Simulation summary

Task: estimate the r²SCAN+rVV10 result for HBr/β-Ga2O3(010) (reconstructed, initially bare, HBr coverage 7.3 nm⁻²) (periodic surface cell, 1.37 nm² in area) (remark: a rebuilt layer, which a real surface needn't reach; from a provisional projection).
Answer: average ICOHP of uncleaved gallium–oxygen back bonds before the surface is modified (raised surface Ga with 3 added Br attached) -6.73 eV and average ICOHP of the intact Ga–O back bonds after modification for a lifted surface Ga atom bonded to 3 added Br -4.09 eV

Q: What does r²SCAN+rVV10 give for tetragonal SrTiO3(001) (TiO2 termination), clean at the outset, after O→Br exchange of 5.0 O per nm² with 2 Br per O removed (periodic surface cell, 1.21 nm² in area) (remark: a rebuilt layer, which a real surface needn't reach; from a provisional projection)?
A: The average ICOHP of uncleaved titanium–oxygen back bonds before the surface is modified (raised surface Ti with 3 added Br attached) is -4.74 eV and the average ICOHP of the intact Ti–O back bonds after modification for a lifted surface Ti atom bonded to 3 added Br is -6.27 eV.

Q: What does r²SCAN+rVV10 give for hydroxyl-covered MgO(111) with a starting bridging OH coverage of 13.1 nm⁻², after ligand exchange of 6.6 OH per nm² for F (periodic surface cell, 0.92 nm² in area) (remark: from a provisional projection)?
A: The initial mean ICOHP of intact Mg–O backbonds, surface Mg later bonded to 1 added F is -1.42 eV and the average Mg-O back-bond ICOHP after surface modification (unbroken bonds, surface Mg with 1 added F) is -1.41 eV.

Task: estimate the r²SCAN+rVV10 result for initially bare a-InGaZnO4 with 3.4 HF adsorbed per nm² (periodic surface cell, 1.16 nm² in area) (remark: a rebuilt layer, which a real surface needn't reach; from a provisional projection; one patch of a glass that a learned potential made).
Answer: initial mean ICOHP of intact In–O backbonds, surface In later bonded to 2 added F -4.02 eV and average In-O back-bond ICOHP after surface modification (unbroken bonds, surface In with 2 added F) -3.39 eV

Q: What does r²SCAN+rVV10 give for initially bare rutile GeO2(110), after replacing 1.9 O per nm² by 2 F each (1.07 nm² cell) (remark: from a provisional projection; sensitive to the slab's thickness)?
A: The initial mean ICOHP of intact Ge–O backbonds, surface Ge later bonded to 1 added F is -5.55 eV and the average Ge-O back-bond ICOHP after surface modification (unbroken bonds, surface Ge with 1 added F) is -5.72 eV.

Q: What does r²SCAN+rVV10 give for a rearranged form of α-cristobalite SiO2(101) with NH2, after replacing 4.9 NH2 per nm² by F (1.63 nm² cell) (remark: a rebuilt layer, which a real surface needn't reach; from a provisional projection; the surface is metastable, as it has a lower form)?
A: The initial mean ICOHP of intact Si–O backbonds, surface Si later bonded to 1 added F is -8.98 eV and the average Si-O back-bond ICOHP after surface modification (unbroken bonds, surface Si with 1 added F) is -9.13 eV.

Q: What does r²SCAN+rVV10 give for anatase TiO2(001) − 3.1 O/nm² + 3.1 S/nm² (exchange on the bare surface) (periodic surface cell, 1.28 nm² in area) (remark: from a provisional projection; the starting surface has a lower form)?
A: The initial mean ICOHP of intact Ti–O backbonds, surface Ti later bonded to 1 added S is -4.46 eV and the average Ti-O back-bond ICOHP after surface modification (unbroken bonds, surface Ti with 1 added S) is -4.62 eV.

Q: What does r²SCAN+rVV10 give for hexagonal La2O3(0001), clean at the outset, after O→Cl exchange of 3.3 O per nm² with 2 Cl per O removed (periodic surface cell, 1.20 nm² in area) (remark: a rebuilt layer, which a real surface needn't reach; from a provisional projection)?
A: The initial mean ICOHP of intact La–O backbonds, surface La later bonded to 3 added Cl is -2.80 eV and the average La-O back-bond ICOHP after surface modification (unbroken bonds, surface La with 3 added Cl) is -4.32 eV.

Task: estimate the r²SCAN+rVV10 result for a rearranged F-bearing amorphous Al2O3 surface in which 3.6 O atoms per nm² have each been replaced by 2 F (periodic surface cell, 1.11 nm² in area) (remark: a rebuilt layer, which a real surface needn't reach; from a provisional projection; one patch of a glass that a learned potential made).
Answer: initial mean ICOHP of intact Al–O backbonds, surface Al later bonded to 1 added F -6.00 eV and average Al-O back-bond ICOHP after surface modification (unbroken bonds, surface Al with 1 added F) -6.34 eV

Task: estimate the r²SCAN+rVV10 result for hydroxylated monoclinic ZrO2(001), with 7.5 bridging OH per nm², after replacing 7.5 OH per nm² by Cl (1.07 nm² cell) (remark: from a provisional projection).
Answer: initial mean ICOHP of intact Zr–O backbonds, surface Zr later bonded to 2 added Cl -3.93 eV and average Zr-O back-bond ICOHP after surface modification (unbroken bonds, surface Zr with 2 added Cl) -4.63 eV

Q: What does r²SCAN+rVV10 give for the hydroxylated bixbyite Y2O3(111) surface bearing 3.1 bridging OH/nm², after 3.1 OH/nm² were substituted by Br (periodic surface cell, 1.94 nm² in area) (remark: from a provisional projection)?
A: The initial mean ICOHP of intact Y–O backbonds, surface Y later bonded to 1 added Br is -3.65 eV and the average Y-O back-bond ICOHP after surface modification (unbroken bonds, surface Y with 1 added Br) is -3.71 eV.